We ran hybrid DFT (HSE06) on the point defect Zn_Si in 4H-silicon carbide (space group P6_3mc, No. 186) (4H polytype, charge +1, spin 3/2, on the hexagonal site of Si, about C3v symmetry, nucleus: Si with 4 C at 1.87 to 1.89 Å, 1.87 Å from the atom with the most spin, mean of 6 alike) (remark: the isotropic part lacks core polarization) and found that its ²⁹Si principal hyperfine coupling constant (smallest in magnitude) is 7.25 MHz, its median-magnitude eigenvalue of A(²⁹Si) is 8.85 MHz and its largest-magnitude principal value of the ²⁹Si hyperfine tensor is 9.14 MHz.
We ran hybrid DFT (HSE06) on the point defect Zr_i in silicon (charge +2, spin 1, about C3v symmetry, nucleus: Si with 4 Si at 2.34 to 2.46 Å and 1 Zr at 2.85 Å, 2.85 Å from the atom with the most spin, mean of 3 alike) (remark: the isotropic part lacks core polarization) and found that its ²⁹Si principal hyperfine coupling constant (smallest in magnitude) is 1.30 MHz, its median-magnitude eigenvalue of A(²⁹Si) is 1.91 MHz and its largest-magnitude principal value of the ²⁹Si hyperfine tensor is -18.5 MHz.